DFT results

Within r²SCAN, an In atom (neighbours O at 2.09, 2.10, 2.15, 2.18 and 2.27 Å; nearest metal Ga at 3.15 Å; 2.42 Å from the defect) at an O vacancy (charge +1; the missing O was bonded to 2 In and 2 Zn; nearest metals Zn at 1.8 Å, In at 2.0 Å, Zn at 2.1 Å, In at 2.4 Å and Ga at 3.4 Å) in a-InGaZnO4 obtained at a quenching rate of 270 K ps⁻¹ (remark: a learned potential made the glass; it may ionize in a larger cell; this form is never the stable one in HSE06) is found to have a s-orbital spin population in the atom's PAW sphere of 0.008 electrons, a p-electron spin moment of the atom within its PAW sphere of 0.000 electrons and an on-site d spin population (PAW sphere) of 0.002 electrons.
Within r²SCAN, an In atom (neighbours O at 2.08, 2.11 and 2.15 Å; nearest metal Zn at 2.70 Å; 2.45 Å from the defect) with the most spin in its sphere at an O vacancy holding one H (charge 0; as H on metal; the missing O was bonded to 1 In, 1 Ga and 2 Zn; nearest metals Ga at 1.8 Å, Zn at 2.3 Å, In at 2.5 Å, Zn at 2.5 Å and Ga at 3.4 Å) in a-InGaZnO (In:Ga:Zn = 1:1:2) (remark: a learned potential made the glass; this form is never the stable one in HSE06) is found to have a s-orbital spin population in the atom's PAW sphere of 0.167 electrons, a p-electron spin moment of the atom within its PAW sphere of 0.092 electrons and an on-site d spin population (PAW sphere) of -0.002 electrons.
Within LAK on r2SCAN geometries, a Zn atom (neighbours O at 1.93, 1.93, 1.98 and 2.01 Å; nearest metal Zn at 2.84 Å; 4.86 Å from the defect) at an O vacancy (charge +1; the missing O was bonded to 1 In and 2 Zn; nearest metals In at 1.4 Å, Zn at 2.5 Å, Zn at 2.8 Å, In at 3.0 Å and Zn at 3.2 Å) in a-InGaZnO (In:Ga:Zn = 2:1:3) (remark: a learned potential made the glass; this form is never the stable one in HSE06) is found to have a s-orbital spin population in the atom's PAW sphere of 0.004 electrons, a p-electron spin moment of the atom within its PAW sphere of 0.005 electrons and an on-site d spin population (PAW sphere) of 0.004 electrons.
An O atom (neighbours Ga at 1.87 Å (which has 3 O), Zn at 2.00 Å (4 O), Zn at 2.04 Å (4 O), Zn at 2.36 Å (4 O); 2.7 Å from the defect) at an O vacancy holding one H (charge 0; as H on metal; the missing O was bonded to 1 Ga and 2 Zn; nearest metals Zn at 1.8 Å, Zn at 2.1 Å, Zn at 2.7 Å, Zn at 2.8 Å and Ga at 2.8 Å) in amorphous Ga-Zn oxide (Ga:Zn = 1:5) was studied in r²SCAN (remark: a learned potential made the glass; the structure isn't a minimum in HSE06; this form is never the stable one in HSE06), where its s-orbital spin population in the atom's PAW sphere equals 0.010 electrons and its p-electron spin moment of the atom within its PAW sphere equals 0.115 electrons.
Within LAK on r2SCAN geometries, an O atom (neighbours Ga at 1.86 Å (which has 3 O), Ga at 1.90 Å (4 O), In at 2.10 Å (5 O); 2.29 Å from the defect) at an O vacancy (charge +1; the missing O was bonded to 1 In, 1 Ga and 1 Zn; nearest metals Ga at 1.7 Å, Zn at 2.0 Å, In at 2.5 Å, Ga at 3.1 Å and In at 3.4 Å) in a-InGaZnO (In:Ga:Zn = 1:3:2) (remark: a learned potential made the glass; this form is never the stable one in HSE06) is found to have a s-orbital spin population in the atom's PAW sphere of 0.007 electrons and a p-electron spin moment of the atom within its PAW sphere of 0.047 electrons.
A Ga atom (neighbours O at 1.87, 1.89, 1.89 and 2.01 Å; nearest metal Ga at 2.86 Å; 1.73 Å from the defect) at an O vacancy (charge +1; the missing O was bonded to 3 Ga; nearest metals Ga at 1.7 Å, Ga at 1.9 Å, Ga at 2.4 Å, Ga at 3.3 Å and Ga at 3.6 Å) in amorphous Ga2O3 was studied in HSE06 on r2SCAN geometries (remark: a learned potential made the glass; this form is never the stable one in HSE06), where its s-orbital spin population in the atom's PAW sphere equals 0.051 electrons, its p-electron spin moment of the atom within its PAW sphere equals 0.055 electrons and its on-site d spin population (PAW sphere) equals 0.015 electrons.
A Ga atom (neighbours O at 1.86, 1.87, 1.88, 1.94 and 2.35 Å; nearest metal Ga at 3.10 Å; 2.8 Å from the defect) at interstitial H (charge 0; as H on metal; nearest metals Ga at 2.0 Å, Ga at 2.7 Å, Ga at 2.8 Å, Ga at 3.0 Å and Ga at 3.1 Å) in amorphous In-Ga oxide (In:Ga = 1:2) was studied in HSE06 on r2SCAN geometries (remark: a learned potential made the glass; this form is never the stable one in HSE06), where its s-orbital spin population in the atom's PAW sphere equals -0.001 electrons, its p-electron spin moment of the atom within its PAW sphere equals -0.001 electrons and its on-site d spin population (PAW sphere) equals -0.001 electrons.
Within HSE06 on r2SCAN geometries, an In atom (neighbours O at 2.06, 2.11, 2.13, 2.14 and 2.33 Å; nearest metal In at 3.16 Å; 5.13 Å from the defect) at an O vacancy (charge +1; the missing O was bonded to 1 Ga and 2 Zn; nearest metals Ga at 1.8 Å, Zn at 2.0 Å, Zn at 2.2 Å, In at 2.9 Å and Ga at 3.4 Å) in amorphous In-Ga-Zn oxide (In:Ga:Zn = 5:1:3) (remark: a learned potential made the glass; this form is never the stable one in HSE06) is found to have a s-orbital spin population in the atom's PAW sphere of 0.002 electrons, a p-electron spin moment of the atom within its PAW sphere of 0.001 electrons and an on-site d spin population (PAW sphere) of 0.001 electrons.
An O atom (neighbours Zn at 1.98 Å (which has 4 O), In at 2.12 Å (6 O), In at 2.14 Å (3 O); 3.44 Å from the defect) at an O vacancy holding one H (charge 0; as H on metal; the missing O was bonded to 2 In and 1 Ga; nearest metals Ga at 1.6 Å, In at 1.8 Å, In at 3.2 Å, Ga at 3.2 Å and Zn at 3.5 Å) in a-InGaZnO (In:Ga:Zn = 2:1:2) was studied in LAK on r2SCAN geometries (remark: a learned potential made the glass; this form is never the stable one in HSE06), where its s-orbital spin population in the atom's PAW sphere equals 0.004 electrons and its p-electron spin moment of the atom within its PAW sphere equals 0.076 electrons.